Computed values

Compound & Space group & System & Functional & Remark & Result \\
\hline
KCuCrN$_2$ & P$\bar{4}$m2, no. 115 & - & LAK & - & largest local magnetic moment (spin contribution) 2.591 μB \\
Ti$_8$CN$_3$ & C222, no. 21 & - & PBE & - & mean density of states in a window of roughly ±0.4 eV centred on E$_F$ 0.524 states/eV per atom \\
NaLi$_3$H$_8$N$_4$ & C2, no. 5 & under 1.5 GPa & PBEsol & - & longest N–neighbour distance in the first coordination sphere 1.032 Å; volume change -6.786 % \\
W2SSe2Te & Cm & +1.2% shear strain between [001] and [010] & r2SCAN+D3(BJ) & - & E$_{strain}$ 0.731 meV atom⁻¹; stress in shear 0.920 GPa \\
ZrTiH2 & Pm & - & PBE & - & length of lattice vector a 5.722 Å; b 3.124 Å; unit-cell parameter c 7.819 Å; ρ 5.049 g/cm3; average nearest-neighbor distance 1.924 Å; conventional-cell β 95.14 deg \\
Mn$_2$SSe & P3m1, no. 156 & -0.8% equibiaxial strain in (10$\bar{1}$0) & PBE & not the ground state & magnetization M 2.49 μ_B/atom \\
TiVS$_4$ & P$\bar{3}$m1, no. 164 & - & PBE & doubtful: it includes the strain energy of another functional's geometry & E$_{form}$ -1.03 eV atom⁻¹ \\
Ba$_2$ZrTiO$_6$ & P4mm, no. 99 & at the lattice parameters of Pb$_2$ZrTiO$_6$ & PBE & without LO-TO splitting & ω$_{max}$(Γ) 739 cm-1 \\
PtBi & P63/mmc & on the lattice of MnBi & LDA & - & mean density of states in a window of roughly ±0.2 eV centred on E$_F$ 0.445 states/eV per atom; avg. Fermi velocity v$_F$ 8.932 10⁵ m/s \\
In3GaAlAs5 & R3m & - & PBE0 & - & computed E$_{gap}$ 1.22 eV \\
CdHgZnSe3 & P3m1 & - & mBJ & - & computed E$_{gap}$ 1.05 eV \\
Zr$_5$C$_2$N$_3$ & R$\bar{3}$m, no. 166 & - & PET-OMat-S (machine-learned potential) & - & min. optical phonon freq. at Γ (imag. as negative) 96.87 cm-1 \\
Rb2K2Mn3O6 & C2/m & - & PBE+U & - & magnetization M 0.85 μ_B/atom \\
ZrTi$_2$PtSi$_4$ & Pm, no. 6 & -1.5% axial strain in the [010] direction & PET-OMat-S (machine-learned potential) & - & V/N 15.6 A^3/atom \\
ZrTi$_2$N$_3$ & P$\bar{3}$m1, no. 164 & -0.75% axial strain in the [0001] direction & PBE & - & computed E$_{gap}$ 0.00 eV \\
alpha-PbSnF4 & P4/nmm & - & rVV10 & - & V/N 16.4 A^3/atom \\